According to r2SCAN+rVV10, the reaction PH2(tBu) → PH(tBu)* + H* (opening one of the surface's Si-O bonds; PH2(tBu) = (tert-butyl)phosphine) on dried a-SiO2 with strained, exposed Si sites and 1.4 free OH/nm² (1.45 nm² of surface per supercell) (remark: one patch of a glass that a learned potential made; the slab has a lower form) has a r(P–O) for the bond formed, product structure of 1.60 angstrom and a r(H–Si) for the bond formed, product structure of 1.48 angstrom. According to r2SCAN+rVV10, the reaction O-H* + PH3 → O-PH2* + H2 on a-Si2N2O with NH2, OH and NH surface densities of 1.7, 3.4 and 3.4 nm⁻² (1.18 nm² of surface per supercell) (remark: its edge-sharing tetrahedra may be unusually reactive; one patch of a glass that a learned potential made; the slab has a lower form) has a r(P–O) for the bond formed, product structure of 1.64 angstrom.